Simulation summary

AuInI4 [I-4, tetragonal] / DFT-HSE06 / calculated smallest direct band-gap energy Eg,dir 2.63 eV / ρ 5.05 g cm⁻³ / energy relative to the most stable decomposition products 12 meV atom⁻¹
EuAs2O4 [C2/m, monoclinic] / r²SCAN+U, with Eu²⁺ and U = 5 eV / position of the lowest unoccupied 4f level (r2SCAN+U) 12.4 eV / r2SCAN+U energy of the highest occupied 4f state 1.9 eV
LuCu5S4 [Pmc21, orthorhombic] / DFT-r2SCAN / formation energy per atom -0.7 eV atom⁻¹
NaReO(PO4) [C2/c, monoclinic] / DFT-r2SCAN / ρ 5.68 g cm⁻³ / cohesive energy 5.34 eV atom⁻¹
NiFe2F7 [C2, monoclinic] / r²SCAN+U / cell volume per atom 12 Å³ per atom
CsSbS2 [C2/c, monoclinic] / DFT-HSE06 / calculated VBM–CBM gap 2.6 eV
β-Mg2SiO4 / DFT-r2SCAN / ρ 3.47 g cm⁻³ / energy relative to the most stable decomposition products 38 meV atom⁻¹ / cohesive energy 5.82 eV atom⁻¹ [observed: density = 3.47 g/cm³ (wadsleyite, up to 3 wt% possible)]
Na4MnN3 [C2/m, monoclinic] / DFT-r2SCAN / ρ 2.16 g cm⁻³ / energy relative to the most stable decomposition products 36 meV atom⁻¹ / cohesive energy 3.00 eV atom⁻¹
Cs2Sr2W2O9 [P-3m1] / DFT-r2SCAN / ρ 6.95 g cm⁻³ / energy relative to the most stable decomposition products 81 meV atom⁻¹ / cohesive energy 5.70 eV atom⁻¹
DyRhSn [P-62m, hexagonal] / DFT-PBE / cell volume per atom 21 Å³ per atom
UNiSi [Pnma, orthorhombic], compare: mixture / LDA against the same mixture / LDA energy relative to the mixture of competing phases -15 meV atom⁻¹
claudetite II (As2O3) / r²SCAN+rVV10 / ρ 4.11 g cm⁻³ / energy relative to the most stable decomposition products 7 meV atom⁻¹ / cohesive energy 4.23 eV atom⁻¹ [observed: density = 4020 kg/m³ (monoclinic (claudetite II)), cohesive energy = 4.1007 eV per atom (claudetite, 0 K)]